First-principles data

Q: What does HSE06 give for Ba2SrGa3 (P-1) (remark: doubtful: it includes the strain energy of another functional's geometry)?
A: The ΔE_mix vs. R-3m BaGa and R-3m SrGa is 0.183 meV atom⁻¹.